initially clean Cu(111) surface with S at a coverage of 9.1 × 10¹⁴ cm⁻², recoil ejection of S from the surface, outermost S atom with 3 S-Cu bonds to the surface, recoil along the outward surface normal, 0.66 nm² cell, 0 K by r2SCAN molecular dynamics (remark: not checked against measurements) → estimated kinetic energy remaining in the outward motion of S once free of the surface, given a recoil of 6.884 eV 0.17 eV, estimated kinetic energy remaining in the outward motion of S once free of the surface, given a recoil of 8.805 eV 2.33 eV
initially clean Mo(100) surface with S at a coverage of 5.1 × 10¹⁴ cm⁻², recoil ejection of S from the surface, outermost S atom with 5 S-Mo bonds to the surface, recoil along the outward surface normal, 0.79 nm² cell, 0 K by r2SCAN molecular dynamics (remark: not checked against measurements) → estimated kinetic energy remaining in the outward motion of S once free of the surface, given a recoil of 7.471 eV 0.26 eV, estimated kinetic energy remaining in the outward motion of S once free of the surface, given a recoil of 9.973 eV 2.84 eV